First-principles data

When LaNiPtSn2 in P2_1/m, no. 11 is calculated with DFT-r2SCAN, the EFG tensor eigenvalue V_zz for Pt is 2.91 ×10²¹ V/m² and the EFG asymmetry parameter η at the Pt site is 0.02.
We ran r²SCAN+rVV10 on Cs2CuHgBr5 in Cmc21 and found that its EFG tensor eigenvalue V_zz for Hg is -19.9 ×10²¹ V/m² and its EFG asymmetry parameter η at the Hg site is 0.43.
When ScMnPdPt in Pmmm, no. 47 is calculated with DFT-r2SCAN, the EFG tensor eigenvalue V_zz for Pt is -13.6 ×10²¹ V/m² and the EFG asymmetry parameter η at the Pt site is 0.11.
When La3IrGa in P-1, no. 2 is calculated with DFT-r2SCAN, the EFG tensor eigenvalue V_zz for Ir is -29.9 ×10²¹ V/m², the EFG asymmetry parameter η at the Ir site is 0.55, the abs(C_Q) for Ir is 589 MHz and the frequency of the uppermost Ir NQR line is 309 MHz.
When Ti4AuZnN2 in P-6m2 is calculated with DFT-r2SCAN, the EFG tensor eigenvalue V_zz for Au is -38.6 ×10²¹ V/m², the EFG asymmetry parameter η at the Au site is 0.00, the abs(C_Q) for Au is 511 MHz and the frequency of the uppermost Au NQR line is 255 MHz.
When WFe2Pt in P4/mmm, no. 123 is calculated with DFT-r2SCAN, the EFG tensor eigenvalue V_zz for W is -0.95 ×10²¹ V/m², the EFG tensor eigenvalue V_zz for Pt is 11.6 ×10²¹ V/m² and the EFG asymmetry parameter η at the Pt site is 0.00.
We ran DFT-r2SCAN on SrAg3Au2 in P6/mmm, no. 191 and found that its EFG tensor eigenvalue V_zz for Au is -22.9 ×10²¹ V/m², its EFG asymmetry parameter η at the Au site is 0.00, its abs(C_Q) for Au is 302 MHz and its frequency of the uppermost Au NQR line is 151 MHz.
When MnPt2Zn8 in Immm, no. 71 is calculated with DFT-r2SCAN, the EFG tensor eigenvalue V_zz for Pt is 16.8 ×10²¹ V/m² and the EFG asymmetry parameter η at the Pt site is 0.60.
We ran DFT-r2SCAN on Sc6PtAl3 in P2_1/m, no. 11 and found that its EFG tensor eigenvalue V_zz for Pt is 7.73 ×10²¹ V/m² and its EFG asymmetry parameter η at the Pt site is 0.22.
We ran DFT-r2SCAN on Mg8PtIn2 in Immm and found that its EFG tensor eigenvalue V_zz for Pt is -9.48 ×10²¹ V/m² and its EFG asymmetry parameter η at the Pt site is 0.76.
When IrSn3Ge in C2/m is calculated with DFT-r2SCAN, the EFG tensor eigenvalue V_zz for Ir is -7.27 ×10²¹ V/m², the EFG asymmetry parameter η at the Ir site is 0.29, the abs(C_Q) for Ir is 143 MHz and the frequency of the uppermost Ir NQR line is 72.7 MHz.
We ran DFT-r2SCAN on BaPtGeSi2 in I4mm, no. 107 and found that its EFG tensor eigenvalue V_zz for Pt is 2.87 ×10²¹ V/m² and its EFG asymmetry parameter η at the Pt site is 0.00.
When Ba4HgIn in P4/mmm, no. 123 is calculated with DFT-r2SCAN, the EFG tensor eigenvalue V_zz for Hg is 1.50 ×10²¹ V/m², the EFG asymmetry parameter η at the Hg site is 0.00, the abs(C_Q) for Hg is 14.0 MHz and the frequency of the uppermost Hg NQR line is 7.02 MHz.
When Pd3Pt3Zn in P63/m is calculated with DFT-r2SCAN, the EFG tensor eigenvalue V_zz for Pt is 2.15 ×10²¹ V/m² and the EFG asymmetry parameter η at the Pt site is 0.84.
When Y3PtZn3Ge2 in P-62m, no. 189 is calculated with DFT-r2SCAN, the EFG tensor eigenvalue V_zz for Pt is 3.95 ×10²¹ V/m² and the EFG asymmetry parameter η at the Pt site is 0.00.
We ran DFT-r2SCAN on LiTlOs2O8 in C2/m, no. 12 and found that its EFG tensor eigenvalue V_zz for Os is -8.34 ×10²¹ V/m², its EFG asymmetry parameter η at the Os site is 0.23, its abs(C_Q) for Os is 173 MHz and its frequency of the uppermost Os NQR line is 87.5 MHz.
We ran DFT-r2SCAN on MgTi2MnIr2Ga2 in P-4m2 and found that its EFG tensor eigenvalue V_zz for Mn is -0.23 ×10²¹ V/m², its abs(C_Q) for Mn is 1.83 MHz and its frequency of the uppermost Mn NQR line is 0.550 MHz.
We ran DFT-r2SCAN on YPt2In2 in P-3m1, no. 164 and found that its EFG tensor eigenvalue V_zz for Pt is -3.96 ×10²¹ V/m² and its EFG asymmetry parameter η at the Pt site is 0.00.
We ran DFT-r2SCAN on MoCrCoIr in Pmmm, no. 47 and found that its EFG tensor eigenvalue V_zz for Ir is 3.41 ×10²¹ V/m², its EFG asymmetry parameter η at the Ir site is 0.88, its abs(C_Q) for Ir is 67.4 MHz and its frequency of the uppermost Ir NQR line is 37.8 MHz.
When Ti3Ir in Immm, no. 71 is calculated with DFT-r2SCAN, the EFG tensor eigenvalue V_zz for Ir is 20.0 ×10²¹ V/m², the EFG asymmetry parameter η at the Ir site is 0.22, the abs(C_Q) for Ir is 395 MHz and the frequency of the uppermost Ir NQR line is 199 MHz.
We ran DFT-r2SCAN on YPt3Cu2 in P6/mmm, no. 191 and found that its EFG tensor eigenvalue V_zz for Pt is -29.2 ×10²¹ V/m² and its EFG asymmetry parameter η at the Pt site is 0.33.
When CaPtCuGa2 in I-4m2, no. 119 is calculated with DFT-r2SCAN, the EFG tensor eigenvalue V_zz for Pt is -3.63 ×10²¹ V/m² and the EFG asymmetry parameter η at the Pt site is 0.00.
We ran DFT-r2SCAN on cesium hexafluoroosmate(V) in R-3m, no. 166 and found that its EFG tensor eigenvalue V_zz for Os is -2.03 ×10²¹ V/m² and its EFG asymmetry parameter η at the Os site is 0.00.
When Y2Ir3Al in R-3m is calculated with DFT-r2SCAN, the EFG tensor eigenvalue V_zz for Ir is -29.9 ×10²¹ V/m², the EFG asymmetry parameter η at the Ir site is 0.98, the abs(C_Q) for Ir is 589 MHz and the frequency of the uppermost Ir NQR line is 338 MHz.
We ran DFT-r2SCAN on Ni2Pd5Au5 in C2/m, no. 12 and found that its EFG tensor eigenvalue V_zz for Ni is -3.87 ×10²¹ V/m², its EFG asymmetry parameter η at the Ni site is 0.18, its abs(C_Q) for Ni is 15.1 MHz and its frequency of the uppermost Ni NQR line is 7.62 MHz.
When Y2RuIrGa4 in Amm2, no. 38 is calculated with DFT-r2SCAN, the EFG tensor eigenvalue V_zz for Ir is 14.8 ×10²¹ V/m² and the EFG asymmetry parameter η at the Ir site is 0.97.
We ran DFT-r2SCAN on La8CoRh2Au in P2/m, no. 10 and found that its EFG tensor eigenvalue V_zz for Au is -24.2 ×10²¹ V/m², its EFG asymmetry parameter η at the Au site is 0.91, its abs(C_Q) for Au is 320 MHz and its frequency of the uppermost Au NQR line is 181 MHz.
When BaPdPtAl2 in P4/nmm is calculated with DFT-r2SCAN, the EFG tensor eigenvalue V_zz for Ba is 0.26 ×10²¹ V/m², the abs(C_Q) for Ba is 1.51 MHz and the frequency of the uppermost Ba NQR line is 0.755 MHz.
We ran DFT-r2SCAN on BaAuAl2 in R3m, no. 160 and found that its EFG tensor eigenvalue V_zz for Au is 26.5 ×10²¹ V/m² and its EFG asymmetry parameter η at the Au site is 0.00.
When LaY2Ni in Pnma, no. 62 is calculated with DFT-r2SCAN, the EFG tensor eigenvalue V_zz for Ni is 9.07 ×10²¹ V/m², the EFG asymmetry parameter η at the Ni site is 0.51, the abs(C_Q) for Ni is 35.5 MHz and the frequency of the uppermost Ni NQR line is 18.5 MHz.
When cubic ZrPt3 is calculated with DFT-r2SCAN, the EFG tensor eigenvalue V_zz for Pt is -9.64 ×10²¹ V/m² and the EFG asymmetry parameter η at the Pt site is 0.00.
We ran r²SCAN+U on Ba2SrCu2HgO6 in P4/mmm, no. 123 and found that its EFG tensor eigenvalue V_zz for Hg is -78.9 ×10²¹ V/m², its EFG asymmetry parameter η at the Hg site is 0.00, its abs(C_Q) for Hg is 739 MHz and its frequency of the uppermost Hg NQR line is 369 MHz.